First-principles data

## SrTa2O6 (Pnma), holes
HSE06 with spin–orbit coupling results
remark: The holes are so heavy that they may hop rather than move in bands, which the calculation assumes
thermopower at 600 K for a doping level of 1e+18 cm⁻³: 824 uV/K
thermopower at 600 K for a doping level of 1e+19 cm⁻³: 626 uV/K
thermopower at 600 K for a doping level of 1e+20 cm⁻³: 427 uV/K
thermopower at 600 K for a doping level of 1e+21 cm⁻³: 229 uV/K

## La5O2NS4 (C2/m), electrons
HSE06 with spin–orbit coupling results
thermopower at 600 K for a doping level of 1e+18 cm⁻³: -630 uV/K
thermopower at 600 K for a doping level of 1e+19 cm⁻³: -432 uV/K
thermopower at 600 K for a doping level of 1e+20 cm⁻³: -241 uV/K
thermopower at 600 K for a doping level of 1e+21 cm⁻³: -80 uV/K

## LuBiO4 (P2/c, No. 13), electrons
r²SCAN with spin–orbit coupling results
remark: The undoped crystal's own electrons and holes change the coefficient by 10 μV/K or more up to 10¹⁸ per cm³ at 900 K, and the second set's often at heavier doping and lower temperature too. Those values hang on the gap, and on giving electrons and holes the same relaxation time. r2SCAN usually makes a gap too narrow. HSE06 gives these bands a gap of 2.06 eV
thermopower at 600 K for a doping level of 1e+18 cm⁻³: -442 uV/K
thermopower at 600 K for a doping level of 1e+19 cm⁻³: -249 uV/K
thermopower at 600 K for a doping level of 1e+20 cm⁻³: -96 uV/K

## La2GeMoO8 (I-4, No. 82), electrons
HSE06 with spin–orbit coupling results
thermopower at 600 K for a doping level of 1e+18 cm⁻³: -756 uV/K
thermopower at 600 K for a doping level of 1e+19 cm⁻³: -557 uV/K
thermopower at 600 K for a doping level of 1e+20 cm⁻³: -360 uV/K
thermopower at 600 K for a doping level of 1e+21 cm⁻³: -168 uV/K

## sillenite Bi12TiO20, holes
HSE06 with spin–orbit coupling results
thermopower at 600 K for a doping level of 1e+18 cm⁻³: 710 uV/K
thermopower at 600 K for a doping level of 1e+19 cm⁻³: 512 uV/K
thermopower at 600 K for a doping level of 1e+20 cm⁻³: 316 uV/K
thermopower at 600 K for a doping level of 1e+21 cm⁻³: 143 uV/K

## KH4C2PO6 (P21, No. 4), holes
r²SCAN with spin–orbit coupling results
remark: The holes are so heavy that they may hop rather than move in bands, which the calculation assumes
thermopower at 600 K for a doping level of 1e+18 cm⁻³: 804 uV/K
thermopower at 600 K for a doping level of 1e+19 cm⁻³: 606 uV/K
thermopower at 600 K for a doping level of 1e+20 cm⁻³: 407 uV/K
thermopower at 600 K for a doping level of 1e+21 cm⁻³: 206 uV/K

## YCuHfS4 (Imma, No. 74), holes
r²SCAN with spin–orbit coupling results
remark: The undoped crystal's own electrons and holes change the coefficient by 10 μV/K or more up to 10¹⁹ per cm³ at 600 K and up to 10²⁰ at 900 K, and the second set's often at heavier doping and lower temperature too. Those values, of which some even have their sign reversed, hang on the gap, and on giving electrons and holes the same relaxation time. r2SCAN usually makes a gap too narrow. HSE06 gives these bands a gap of 0.99 eV
thermopower at 600 K for a doping level of 1e+18 cm⁻³: -21 uV/K
thermopower at 600 K for a doping level of 1e+19 cm⁻³: 320 uV/K
thermopower at 600 K for a doping level of 1e+20 cm⁻³: 219 uV/K
thermopower at 600 K for a doping level of 1e+21 cm⁻³: 105 uV/K

## BaGaSbO5 (C2/c, No. 15), holes
HSE06 with spin–orbit coupling results
thermopower at 600 K for a doping level of 1e+18 cm⁻³: 773 uV/K
thermopower at 600 K for a doping level of 1e+19 cm⁻³: 574 uV/K
thermopower at 600 K for a doping level of 1e+20 cm⁻³: 376 uV/K
thermopower at 600 K for a doping level of 1e+21 cm⁻³: 179 uV/K